Computed values

InB4P4Sb (space group Imm2) by DFT-PBEsol -> transverse speed of sound in a polycrystal 4.178 km/s, elastic Debye temperature 559.9 K
Ba2SeS2 (space group C2/m) by DFT-PBEsol -> transverse speed of sound in a polycrystal 1.978 km/s, elastic Debye temperature 212.4 K
tetragonal AlFeRh2 (space group #123) by DFT-HSE06 -> transverse speed of sound in a polycrystal 3.354 km/s, elastic Debye temperature 470.4 K
monoclinic GaAlCu2Cl8 (space group #5) by Hartree-Fock (remark: doubtful: it relaxed to a cell whose proportions differ from the given one's by over 8%) -> transverse speed of sound in a polycrystal 1.073 km/s, elastic Debye temperature 107.6 K
orthorhombic CGeSi4 (space group #44) by DFT-r2SCAN -> transverse speed of sound in a polycrystal 4.967 km/s, elastic Debye temperature 638.7 K
Hg2SiSeS3 (space group P1) by DFT-PBEsol -> transverse speed of sound in a polycrystal 1.770 km/s, elastic Debye temperature 205.4 K
monoclinic LaSr2NaTe4 (space group #10) by DFT-PBEsol -> transverse speed of sound in a polycrystal 1.986 km/s, elastic Debye temperature 201.8 K
orthorhombic Cu2ZnMg3Sr6 (space group #65) by PET-MAD-S 1.6 (machine-learned potential) -> transverse speed of sound in a polycrystal 1.970 km/s, elastic Debye temperature 205.9 K
monoclinic Rh3K3TeSe5 (space group #8) by PET-OMat-S (machine-learned potential) -> transverse speed of sound in a polycrystal 2.136 km/s, elastic Debye temperature 244.6 K
orthorhombic In2NaI3 (space group #71) by DFT-PBEsol -> transverse speed of sound in a polycrystal 1.168 km/s, elastic Debye temperature 116.6 K
tetragonal Al4PAs2Sb (space group #111) by DFT-PBEsol -> transverse speed of sound in a polycrystal 3.225 km/s, elastic Debye temperature 372.2 K
monoclinic AlInB2N4 (space group #6) by DFT-PBEsol -> transverse speed of sound in a polycrystal 4.966 km/s, elastic Debye temperature 791.8 K